First-principles data

CaHI(001)/CuInSe2(110) heterointerface by r2SCAN+rVV10 with HSE06 band edges → VBO (CaHI relative to CuInSe2) -1.34 eV, CBO (CaHI relative to CuInSe2) 1.83 eV
Pr2O2S(0001)/BaSnO3(100) heterointerface by r2SCAN+rVV10 with HSE06 band edges (remark: 4f levels left out) → VBO (Pr2O2S relative to BaSnO3) 1.32 eV, CBO (Pr2O2S relative to BaSnO3) 2.62 eV
BaAgP(10-10)/AgInTe2(001) heterointerface by r2SCAN+rVV10 with HSE06 band edges → VBO (BaAgP relative to AgInTe2) 0.506 eV, CBO (BaAgP relative to AgInTe2) 0.444 eV
TiS3(10-1)/CuAlS2(101) heterointerface by r2SCAN+rVV10 with HSE06 band edges → VBO (TiS3 relative to CuAlS2) 0.288 eV, CBO (TiS3 relative to CuAlS2) -1.76 eV
Fm-3m ThO2(110) on R-3c AlF3(10-14) by r2SCAN+rVV10 with HSE06 band edges → VBO (ThO2 relative to AlF3) 5.17 eV, CBO (ThO2 relative to AlF3) 0.457 eV
Fm-3m HfO2(111) on P63/mmc MoTe2(0001) by r2SCAN+rVV10 with HSE06 band edges → VBO (HfO2 relative to MoTe2) -2.27 eV, CBO (HfO2 relative to MoTe2) 1.96 eV
SrGeTeO6(0001)/Si(111) heterointerface by r2SCAN+rVV10 with HSE06 band edges → VBO (SrGeTeO6 relative to Si) -0.565 eV, CBO (SrGeTeO6 relative to Si) 3.57 eV
MgTe(11-20)/CuInSe2(101) heterointerface by r2SCAN+rVV10 with HSE06 band edges → VBO (MgTe relative to CuInSe2) -0.575 eV, CBO (MgTe relative to CuInSe2) 1.80 eV
HfS2(0001)/SiSe2(010) heterointerface by r2SCAN+rVV10 with HSE06 band edges → VBO (HfS2 relative to SiSe2) -0.251 eV, CBO (HfS2 relative to SiSe2) -1.06 eV
LaSeF(0001)/Sc2O2S(0001) heterointerface, lattice match 2 by r2SCAN+rVV10 with HSE06 band edges → VBO (LaSeF relative to Sc2O2S) 1.09 eV, CBO (LaSeF relative to Sc2O2S) 0.295 eV
Cu3TaSe4(100)/InP(100) heterointerface, lattice match 2 by r2SCAN+rVV10 with HSE06 band edges → VBO (Cu3TaSe4 relative to InP) -1.09 eV, CBO (Cu3TaSe4 relative to InP) -0.0778 eV
ZnWO4(010)/ZrGeO4(001) heterointerface by r2SCAN+rVV10 with HSE06 band edges → VBO (ZnWO4 relative to ZrGeO4) 0.0768 eV, CBO (ZnWO4 relative to ZrGeO4) -1.40 eV
PbTi3O7(001)/AgScO2(0001) heterointerface by r2SCAN+rVV10 with HSE06 band edges → VBO (PbTi3O7 relative to AgScO2) -0.795 eV, CBO (PbTi3O7 relative to AgScO2) -1.03 eV
CaCd2P2(10-11)/CuInS2(101) heterointerface by r2SCAN+rVV10 with HSE06 band edges → VBO (CaCd2P2 relative to CuInS2) 0.680 eV, CBO (CaCd2P2 relative to CuInS2) 1.11 eV
Ba5Sb4(100)/tetragonal BaTiO3(100) heterointerface by r2SCAN+rVV10 with HSE06 band edges → VBO (Ba5Sb4 relative to BaTiO3) 3.42 eV, CBO (Ba5Sb4 relative to BaTiO3) 0.854 eV
Rb2S3(100)/ZnTe(110) heterointerface by r2SCAN+rVV10 with HSE06 band edges → VBO (Rb2S3 relative to ZnTe) -0.961 eV, CBO (Rb2S3 relative to ZnTe) -0.600 eV